Calculated properties

Within PBEsol ΔSCF on r²SCAN+rVV10 geometries, a surface Zn atom (bonded to 3 O, and to 2 O of the adsorbate; level with the adsorbate-free surface's top heavy atom) beside reacted acetylacetone (enol) (split into C5H7O2 (on Zn) and H (on O)) on clean wurtzite ZnO(10-10) (coverage 0.75 per nm²) (remark: its calibration, in a metal, may not carry over; other products may be lower) is found to have a Zn 2p3/2 BE (vs. E_vac of the adsorbate-free surface, one-point calibration to experiment) of 1026.36 eV.